4H-SiC (P63mc), Cl replacing C paired with vanadium replacing Si, 4H polytype, charge 0, spin 1, on the quasi-cubic site of C and the quasi-cubic site of Si, about Cs symmetry, nucleus: Cl with 2 Si at 2.23 to 2.24 Å and 1 V at 2.35 Å, part of the defect, 2.35 Å from the atom with the most spin | HSE06 (remark: the isotropic part lacks core polarization; in a test radical the isotropic part was over 25% off the all-electron value) | ³⁵Cl isotropic hyperfine coupling constant -2.86 MHz | ³⁵Cl dipolar hyperfine constant T (A∥ = a_iso + 2T) -0.99 MHz
In-Ga-O in the amorphous phase (In:Ga at. ratio 1:2), In atom (bonded to 5 O at 2.05 to 2.19 Å), defect-free, quenched sample 3 | LAK on r2SCAN geometries (remark: such values missed their lab check, which had only other elements; a learned potential made the glass) | ¹¹⁵In NMR quadrupolar coupling parameter C_Q 169 MHz
(101) face of alpha-cristobalite SiO2 with 2.4 O-bound trimethylsilyl groups and 2.4 OH groups per square nanometre, B atom (bonded to 3 H, and to O of the surface) of intact adsorbed BH3, coverage 0.61 per nm² | r2SCAN ΔSCF on r2SCAN+rVV10 geometries (remark: its lab check passed, but had no case like this; one of several forms of this termination; at best metastable, as a reacted form is lower) | B 1s BE (vs. E_vac of the adsorbate-free surface, one-point calibration to experiment) 194.01 eV
polar orthorhombic (space group No. 29) Hf0.5Zr0.5O2 with Si on 6.25% of cation sites and uncompensated V_O on 1.56% of the O sublattice, stress-free, one quasi-random Hf15Zr15Si2O63 cell, uniform polarization reversal with the polar and spacer layers swapping roles | r2SCAN (remark: not checked against measurements) | polarisation switching barrier 30.4 meV per formula unit | reaction energy of polarization switching, E_final − E_initial, without dopant rearrangement 9.9 meV per formula unit | Ps = ΔP/2 along the c axis 35.9 μC cm⁻²
clean (110)-oriented GaP surface, reaction Sb(CH3)3(g) → Sb(CH3)2* + CH3* (dissociative adsorption; Sb(CH3)2 goes to the P atom and CH3 to the Ga atom) at two bonded surface atoms (bare Ga and bare P), 1.25 nm² cell | transition-state theory on RPBE//r2SCAN+rVV10 (remark: r2SCAN+rVV10 missed its lab check on barriers; a higher saddle may lie on the way) | log10(r/s⁻¹) per free site from the gas at 1 Torr and 400 °C -10.4 | log10(r/s⁻¹) per free site from the gas at 1 Torr and 550 °C -8.2 | log10(r/s⁻¹) per free site from the gas at 1 Torr and 700 °C -6.7 | base-10 logarithm of the forward reaction rate constant (s⁻¹) from the adsorbed complex at 400 °C -0.1
the reaction TaF5* → TaF4* + F* on Al-terminated Al3Ta(110) precovered with 17.2 Al per nm², 1.4 nm² cell | RPBE//rev-vdW-DF2 (remark: the reactant is unbound in this method, so this means little) | activation energy from the adsorbed reactant 0.45 eV
amorphous In-Ga oxide (In:Ga = 3:1), In atom (bonded to 6 O at 2.09 to 2.36 Å), defect-free, quenched sample 6 | LAK on r2SCAN geometries (remark: such values missed their lab check, which had only other elements; a learned potential made the glass) | ¹¹⁵In NMR quadrupolar coupling parameter C_Q 168 MHz
acid hydrolysis of the Si-C bond of SiF3-CH2Cl by H3O⁺ in water (cluster model of an as-deposited or plasma-treated low-k film), 3 further explicit waters, etchant at 1 mol/L, associative path | DLPNO-CCSD(T)/CBS//B3LYP-D4 plus ωB97M-V/SMD solvation (remark: this method missed its lab check; probably too high, as the hydronium must stay beside the bond) | G_rel of the reactant complex (RC) at 25 °C, with the infinitely separated reactants set to zero 39.6 kJ mol⁻¹ | Gibbs energy of activation for TS1 measured from the separated reactants (Si-O formation and H transfer, 25 °C) 93.9 kJ mol⁻¹ | Gibbs free energy change for forming the intermediate adduct from the separated reactants at 25 °C 75.3 kJ mol⁻¹ | second-transition-state Gibbs free energy relative to the reactant asymptote, Si-O forms, Si-C breaks and H transfer, 25 °C 194.4 kJ mol⁻¹ | product-complex free energy at 25 °C, referenced to the free reactants -51.0 kJ mol⁻¹
Ta2AlC (P63/mmc), Ir replacing C | r2SCAN (remark: not checked against measurements) | Ir impurity formation energy, referenced to bulk Ir and diamond 6.98 eV
the gas-phase abstraction Mo((CH3)3CN)2Cl2 + H → Mo((CH3)3CN)2Cl + HCl | ωB97X-D3(BJ) | entropy of reaction at 298 K and 1 bar 55.5 J/(mol K) | ΔZPE of reaction 12.3 kJ mol⁻¹
W(110) (clean surface), Hf atom (bonded to 3 N and C, and to 3 W of the surface) of intact adsorbed HfCp(NMe2)3, coverage 0.88 per nm² | r2SCAN+rVV10 (remark: partly dissociated, with a bond stretched by over 18%) | min. Hf-N bond distance 2.05 Å | longest Hf–N bond length 2.26 Å | bonded Hf–C distance 2.88 Å | distance from Hf to the nearest surface W atom 3.02 Å | d_max(Hf–W) to the surface 3.23 Å | perpendicular height above the outermost heavy atom of the adsorbate-free substrate 2.5 Å
h-BN (P63/mmc), Si replacing B paired with Si replacing B, at the measured lattice, charge +1, spin 1/2, about C1 symmetry, nucleus: Si with 4 N at 1.65 to 1.93 Å, part of the defect, 2.81 Å from the atom with the most spin | PBEsol on HSE06 geometries (remark: the isotropic part lacks core polarization) | ²⁹Si isotropic hf coupling (Axx + Ayy + Azz)/3 2.06 MHz | axial component b of the ²⁹Si hyperfine tensor (A∥ = a + 2b) -0.88 MHz
Ru (P63/mmc), Ti-S complex formed by replacing two Ru atoms with one Ti and one S, 96-site supercell | r2SCAN (remark: this method missed its lab check on indium's pairs in Cu and Ag) | binding energy of the lowest-energy configuration found (positive = attractive) 0.343 eV
rock salt MgO, Na at an interstitial site, charge +1, no free-carrier scattering, 1e20 defects/cm³ | PBEsol (partly with r2SCAN force constants) + T-matrix and Boltzmann transport (remark: the same calculation in r2SCAN missed its lab check on dopants that give free carriers; the defect's scattering is probably a little low; may not be converged in the phonon mesh) | phonon thermal conductivity at 200 K 46.5 W/m-K | phonon thermal conductivity at 400 K 27.1 W/m-K | phonon thermal conductivity at 600 K 18.7 W/m-K
3R-MoS2, Br replacing S, on the 3a site with 3 Mo neighbours at a mean 2.40 Å | DD-RSH-CAM (remark: this method missed its lab check) | (1+/0) donor level above the valence band 0.85 eV | (1+/0) donor level below the conduction band 0.47 eV
single interstitial Y atom in a-LaAlO3, charge +3, Fermi level at mid-gap, mean over cells' lowest sites | PBEsol on r2SCAN geometries (remark: not checked against measurements; a learned potential made the glass) | E_sol vs. bulk Y -4.11 eV | insertion energy relative to an isolated Y atom -8.72 eV